r²SCAN+rVV10 run on bare amorphous HfO₂ surface, reaction Ru(dmbd)(CO)3 → RuC9H10O3* (in which its C bonds to the surface's O; Ru(dmbd)(CO)3 = tricarbonyl(2,3-dimethylbutadiene)ruthenium), 1.19 nm² cell (remark: not checked against measurements; one patch of a glass that a learned potential made) finished: ΔEr for forming the adsorbed products from the non-interacting reactants = -1.70 eV
transition-state theory on r²SCAN+rVV10 run on clean TiN(100), bis(N,N'-diisopropylacetamidinato)manganese adsorbed on a full inhibitor layer of aniline (bound by aniline → C6H6N* + ½ H2; 4.5 per nm²), 1.78 nm² cell, gas at 10 Pa (remark: not checked against measurements; with estimated vibrations) finished: common logarithm of the fraction of sites occupied by the intact molecule at equilibrium at 250 °C, disregarding reactions = -10.8